DFT results

Cd1 Hg1 Ni1 Rh1 in F-43m, #216 | r2SCAN | volume: 15.7 Å³/atom
Be5 Sc1 in P6/mmm, #191 | r2SCAN | volume: 10.4 Å³/atom